First-principles data

formula, space group, case, method, remark, result
ZnIn10Al8SiP20, "P1, no. 1", -, HSE06, -, theoretical bandgap energy 2.22 eV
rock-salt TaC, Fm-3m, face: (1 1 1), PBEsol, -, A({111})/A_total from the Wulff construction 0.0 %
Bi3Ga5O12, "R3c, no. 161", -, r2SCAN+rVV10, -, B0 158 GPa
KScSeS, "R3m, no. 160", -, r2SCAN+rVV10, -, magnetic moment 0.00 μB per atom
TmPt9Sb2, "P-3m1, no. 164", -, r2SCAN, 4f moments left out, magnetic moment 0.00 μB per atom
MoAlGe, "F222, no. 22", (311) face, r2SCAN, -, specific surface energy 1.87 J m⁻²
Zr7NbNi4Pd4Sn8, Imm2, -, r2SCAN, -, B0 133 GPa
SnNbO4, "Cm, no. 8", (10-1) face, r2SCAN, -, specific surface energy 0.61 J m⁻²